First-principles data

harmonic transition-state theory on rev-vdW-DF2 predicts that H transfer from adsorbed CH2OH to the Ni/Si-terminated NiSi(010) surface (unit cell with b < a < c) to give CHOH* and H* (remark: this method missed its lab check on barriers) has a log10 of the forward rate constant in s⁻¹ (200 °C) of 1.6, a log10 of the forward rate constant in s⁻¹ (300 °C) of 3.7, a log10 of the forward rate constant in s⁻¹ (400 °C) of 5.2 and a log10 of the backward rate constant in s⁻¹ (300 °C, per site at unit coverages) of 5.1.

RPBE on r2SCAN+rVV10 geometries gives a tetragonal BaTiO3(001) thin film (space group P4mm) with platinum (001) top and bottom electrodes shorted together (25 cation planes thick, ending in TiO2, fcc Pt strained to fit the film, abrupt single-domain model) (remark: the same calculation in HSE06 missed its lab check; carriers spilled into the film in r2SCAN+rVV10, so barriers and fields reflect a pinned band edge, not the interface) an electron barrier (interface that the polarization points away from) of 0.29 eV, an electron barrier (interface that the polarization points toward) of -0.23 eV, a hole barrier (interface that the polarization points away from) of 1.61 eV and a hole barrier (interface that the polarization points toward) of 2.13 eV.

rev-vdW-DF2//r2SCAN+rVV10 gives tricarbonyl(trimethylenemethane)ruthenium adsorbed on a full inhibitor layer of benzotriazole (bound by benzotriazole + NH2* → C6H4N3* + NH3; 3.4 per nm²), less one molecule per cell, on a-Si3N4 with 4.3 NH2/nm² and 4.3 NH/nm² (in-plane cell area 1.16 nm²) (remark: not checked against measurements; one patch of a glass that a learned potential made; the slab has a lower form) a molecular adsorption energy (negative if bound) of -0.61 eV.

DD-r2SCAN predicts that P on O's site in InGaZnO4 (P2/m) (with its cations ordered, on the O site with 3 In + 1 Zn neighbours at a mean 2.12 Å, net spin 0 μB at charge +7 and 1 μB at charge +6, in a metastable form at charge +7) (remark: it has rearranged away from the named sites; one charge is never the lowest (negative U); an unsure charge correction; such values missed their lab check) has a relaxation energy (charge +7, from the geometry of charge +6) of 1.45 eV.

r2SCAN predicts that an O atom (bonded to 2 Ga and 1 Zn; 3.41 Å from the defect) at interstitial H (charge -1; as H on metal; nearest metals Zn at 1.6 Å, Ga at 2.6 Å, Zn at 2.6 Å, Zn at 3.0 Å and Ga at 3.1 Å) in amorphous oxide of Ga and Zn in the atomic ratio 1:1 (remark: such values missed their lab check; a learned potential made the glass; usually not the lowest form at this charge; the sign means little, as η is near 1) has a quadrupole coupling C_Q of ¹⁷O of -4.88 MHz and a field-gradient asymmetry η of 0.92.

ωB97M-V//r2SCAN+rVV10 gives the reaction C6H5S* + H2O → PhSH + OH* at a full inhibitor layer of benzenethiol (bound by PhSH + OH* → C6H5S* + H2O; 4.2 per nm²) on OH-terminated amorphous HfO2 (6.7 OH nm⁻²) (in-plane cell area 1.19 nm²) (remark: r2SCAN+rVV10 missed its lab check on layers' densities and losses; one patch of a glass that a learned potential made) a reaction energy (from the separated reactants to the adsorbed products) of -0.72 eV, a reaction energy (from the separated reactants to the separated products) of 0.14 eV and a desorption energy of the gaseous product of 0.86 eV.

rev-vdW-DF2 gives CO(ads) on tetragonal WSi2(112), Si termination (slab cell with a surface area of 1.24 nm²) (remark: not checked against measurements; at best metastable in rev-vdW-DF2; lies above a mixture of thinner and denser layers in rev-vdW-DF2) a mean adsorption energy per adsorbate (negative if bound) (3.2 per nm²) of -0.72 eV.

r2SCAN+rVV10 with HSE06 band edges gives a Ta-for-Zn substitution (Ta_Zn) in sphalerite zinc telluride (remark: a charge may not be stable) a zero phonon line (hole capture at charge 0) of 1.67 eV, a relaxation energy (hole capture at charge 0) of 0.23 eV, a mean phonon energy (hole capture at charge 0) of 16 meV, a lower bound on the Huang Rhys factor (hole capture at charge 0) of 14.7, a classical barrier to nonradiative capture (hole capture at charge 0) of 2.18 eV and an emission width at 300 K (hole capture at charge 0) of 0.26 eV.

PBEsol ΔSCF on r2SCAN+rVV10 geometries predicts that a surface Rh atom (bonded to 9 Rh, and to Se of the adsorbate; 0.1 Å above the adsorbate-free surface's top heavy atom) beside intact adsorbed H2Se on pristine Rh(111) (adsorbate coverage of 1.01 per nm²) (remark: its lab check passed, but had no case like this; at best metastable, as a reacted form is lower) has a core-level Rh 3d5/2 binding energy (from the Fermi level, calibrated to one measured line) of 307.08 eV and a core-level Rh 3d5/2 binding-energy shift (relative to the substrate's own line) of -0.14 eV.

LC-ωPBE-D3(BJ)/SMD//B3LYP-D4 gives the hydrolysis of the Si–C bond in Si(OH)3-CH(SiH3)2 (a cluster model of SiC or SiCO) by water in aqueous solution (pure water, 3 explicit water molecules added, via the associative pathway) (remark: this method missed its lab check) a Gibbs energy of the reactant complex relative to the separated reactants (25 °C) of 14.0 kJ/mol, a Gibbs energy of the intermediate relative to the separated reactants (adduct, 25 °C) of 107.8 kJ/mol, a Gibbs energy of the second transition state relative to the separated reactants (Si-C breaks and 3 H transfers, 25 °C) of 161.8 kJ/mol and a Gibbs energy of the product complex relative to the separated reactants (25 °C) of -59.4 kJ/mol.

transition-state theory on rev-vdW-DF2//r2SCAN+rVV10 predicts that the reaction MoOF4 → MoF4* + O* on bare W(110) surface (supercell area 1.13 nm², p_gas = 10 Pa) (remark: this method missed its lab check on sticking probabilities; a higher saddle may lie on the way) has a log10 of the reaction probability per collision (250 °C) of 0.0.

LAK with a full core hole on r2SCAN geometries gives an O atom (neighbours In at 2.08 Å (which has 6 O), In at 2.13 Å (6 O), In at 2.27 Å (5 O), In at 2.29 Å (6 O)) in amorphous In2O3 (defect-free quenched configuration #4, spectral broadening 1 eV, measured ZnO peak used as the energy calibration standard) (remark: not checked against measurements; a learned potential made the glass) a peak cross-section of the O K-edge absorption (1st of 3 peaks) of 1.23 Mb, a peak cross-section of the O K-edge absorption (2nd of 3 peaks) of 0.54 Mb and a peak cross-section of the O K-edge absorption (3rd of 3 peaks) of 0.87 Mb.

r2SCAN-D4//ωB97X-D3(BJ) gives gaseous AsCl2(NHMe) (name: dichloro(methylamino)arsine) (remark: not checked against measurements; the ion is at best metastable) an adiabatic ionization energy of 8.72 eV.

r2SCAN gives interfacial Bi in the Cu(111)/N-TiN(111) coincidence interface (N-terminated TiN) (solute on an Cu site 0.8 Å from the interface, one per 0.66 nm², 4:3 cell match, 30° rotation, TiN strain -2.4% and -2.4%) (remark: not checked against measurements; an idealized interface, with no sites tried inside the TiN) a segregation energy from a substitutional site in bulk Cu (negative if bound) of 0.77 eV.

HSE06 predicts that self-trapped holes (peroxide, charge state +2) in amorphous In-Ga-O (In:Ga = 1:5) (on atoms within a few Å of an O site at the VBM, initial O–Ga bond lengths 1.84, 1.89 and 1.95 Å) (remark: a learned potential made the glass; not checked against measurements, and a related check on crystals missed; one site in one model) has a transition level below conduction band (+2/0) of 2.00 eV and a transition level above valence band (+2/0) of 1.14 eV.

DD-r2SCAN predicts that a vacancy–C defect pair (V_As–C_As) in zinc-blende gallium arsenide (most stable geometry for each charge state) (remark: the pair may not be bound) has a lowest principal value of the elastic dipole (positive if it expands the crystal) (charge -2, Fermi level at the valence band top) of -28.5 eV, a middle principal value of the elastic dipole (positive if it expands the crystal) (charge -2, Fermi level at the valence band top) of -26.5 eV and a highest principal value of the elastic dipole (positive if it expands the crystal) (charge -2, Fermi level at the valence band top) of -12.4 eV.

r2SCAN gives the intrinsic SF on (111) in cadmium telluride (CdTe) (F-43m, No. 216) (p = 10×10²⁰ cm⁻³) an expansion normal to the fault of 0.024 Å.

r2SCAN-D4//ωB97X-D3(BJ) predicts that the gas-phase dissociative ionization e⁻ + ZnMe(NCO) → ZnMe + NCO⁺ + 2 e⁻ (remark: not checked against measurements) has a thermochemical threshold energy at 0 K of 16.20 eV.

transition-state theory on optB88-vdW//r2SCAN+rVV10 predicts that the reaction CoCp2 → C10H9Co* + H* (by C-H scission; CoCp2 = bis(cyclopentadienyl)cobalt) at a full inhibitor layer of acetylacetone (enol) (bound by Hacac → C5H7O2* + ½ H2; 2.7 per nm²), less one molecule per cell, on bare Cu(111) surface (supercell area 1.48 nm², p_gas = 10 Pa) (remark: not checked against measurements; the inhibitors move aside, over an unknown barrier; with estimated vibrations) has a Arrhenius activation energy of the reaction from the adsorbed state (250 °C) of 1.18 eV, a log10 of the rate constant of the reaction from the adsorbed state in s⁻¹ (250 °C) of -0.1, a log10 of the reverse rate constant in s⁻¹ (250 °C) of 5.5 and a log10 of the reaction probability per collision (250 °C) of -5.7.

r2SCAN+rVV10 gives bis(dimethylamino)dimethylsilane adsorbed on OH-terminated amorphous TiO2 (4.1 OH nm⁻²) (in-plane cell area 1.46 nm²) (remark: not checked against measurements; one patch of a glass that a learned potential made) a molecular adsorption energy (negative if bound) of -1.38 eV.

PBEsol + Boltzmann transport with a constant mean free path gives La2Ru3Ge5 (Ibam, No. 72) (r2SCAN-relaxed structure, c < a < b) (remark: the same calculation in r2SCAN missed its lab check; so anisotropic that a polycrystal's value can lie far from the mean) an apparent carrier density from the size of the mean Hall coefficient at 295 K of 0.334 ×10²² cm⁻³ and a Hall mobility at 295 K per nm of mean free path of 2.58 cm²/(V s).

B2GP-PLYP-D3(BJ)//ωB97X-D3(BJ) predicts that gaseous Te(iPr) (name: isopropyltellurium) (remark: not checked against measurements; a structure keeps a stray imaginary mode) has a vertical ionization energy of 8.05 eV, an adiabatic ionization energy of 8.04 eV, a vertical electron affinity of 1.65 eV and an adiabatic electron affinity of 1.70 eV.

r2SCAN+rVV10 predicts that the reaction AsH3(g) → AsH2* + H* (dissociative adsorption; AsH2 goes to the Ga atom and H to the P atom) at the two atoms of one dimer (bare Ga and bare P) on clean GaP(001)-2×4 with mixed dimers (2.36 nm² cell) (remark: this method missed its lab check on barriers) has an activation barrier (from the adsorbed state) of 0.81 eV, a transition-state energy (relative to the separated reactants) of 0.25 eV and a reverse barrier of 1.40 eV.

HSE06 ΔSCF on r2SCAN+rVV10 geometries gives a C atom (in C4H9O; bonded to 3 H and C) of reacted butanal (turned into C4H9O (with H from the slab, on Si)) on Si(100)-(2×1), with one H on each dimer atom (coverage 0.85 per nm²) (remark: not checked against measurements; other products may be lower) a core-level C 1s binding-energy shift (relative to C bonded to 3 H and C in gaseous butanal) of -1.34 eV.

PBE0-D3(BJ)//ωB97X-D3(BJ) gives the gas-phase ion-pair formation e⁻ + Re(NMe2) → Re⁺ + NMe2⁻ + e⁻ (remark: not checked against measurements) a thermochemical threshold energy at 0 K of 9.41 eV.

optB88-vdW//rev-vdW-DF2 gives TaNCl3* dissociation to TaNCl2* + Cl* over ε-TaN(10-11) with N termination (remark: this method puts whole depositions too far uphill) a reaction energy (each species adsorbed separately) of -0.71 eV.

r2SCAN+rVV10//rev-vdW-DF2 gives surface-bound CH3N(CH3)CH2CH2NCH2 on silicon-terminated CoSi2(111) (remark: the same calculation in rev-vdW-DF2 missed its lab check on binding energies) a harmonic free energy of adsorption at 10 Pa (200 °C) of -0.72 eV, a harmonic free energy of adsorption at 10 Pa (300 °C) of -0.39 eV and a harmonic free energy of adsorption at 10 Pa (400 °C) of -0.06 eV.

PBE0-D3(BJ)/SMD//B3LYP-D4 predicts that the aqueous oxidation of the Ge-Si bond of Ge(OH)2F-SiH3 (a cluster model of SiGe) by H2O2 (3 further explicit waters, etchant at 1 mol/L, multistep oxidation) (remark: this method missed its lab check; ωB97M-V's barriers for Ge and SiGe are far above those from measured etch rates) has a Gibbs energy barrier at 25 °C (largest rise from the reactants or any minimum reached first) of 72.9 kJ/mol and a log10 of the Eyring rate per bond in s⁻¹ (25 °C, 1 mol/L of etchant) of 0.0.

r2SCAN+rVV10 gives initially bare α-quartz SiO2(0001), closed by siloxane bridges, after replacing 3.5 O per nm² by 2 Cl each (1.44 nm² cell) (remark: a rebuilt layer, which a real surface needn't reach; from a provisional projection) a mean Cl-Si ICOHP (added Cl bonded to 1 Si) of -8.27 eV and a mean Cl-Si bond order ICOBI (added Cl bonded to 1 Si) of 0.91.

r2SCAN + defect scattering theory predicts that the Al vacancy (V_Al) in Al8Mo3 (C2/m, No. 12) (the 4i Al site whose nearest neighbor is Al at 2.65 Å, cell with β = 101°) (remark: not checked against measurements; only the initial slope, as a whole at.% may add far less; may not be converged with the cell's size) has a residual resistivity in the dilute limit (averaged over directions) of 3600 μΩ cm per at.%, a residual resistivity in the dilute limit (along a) of 2980 μΩ cm per at.%, a residual resistivity in the dilute limit (along b) of 5360 μΩ cm per at.% and a residual resistivity in the dilute limit (along c) of 2750 μΩ cm per at.%.

PBEsol ΔSCF on r2SCAN+rVV10 geometries gives a surface Al atom (bonded to 6 O, and to Si of the adsorbate; 1.2 Å below the adsorbate-free surface's top heavy atom) beside reacted SiBr4 (split into Br3Si (on Al and O) and Br (on Al)) on clean α-Al2O3(0001) surface (adsorbate coverage of 0.73 per nm²) (remark: its lab check passed, but had no case like this; other products may be lower) a core-level Al 2p3/2 binding-energy shift (relative to the substrate's own line) of 0.46 eV.

harmonic transition-state theory on optB88-vdW//rev-vdW-DF2 gives the decomposition of chemisorbed or physisorbed IrI2 to surface-bound IrI and I on Al/Ir-terminated IrAl(110) (remark: the same calculation in rev-vdW-DF2 missed its lab check on barriers) a log10 of the forward rate constant in s⁻¹ (200 °C) of 6.2, a log10 of the forward rate constant in s⁻¹ (300 °C) of 7.4, a log10 of the forward rate constant in s⁻¹ (400 °C) of 8.2 and a log10 of the backward rate constant in s⁻¹ (300 °C, per site at unit coverages) of 10.5.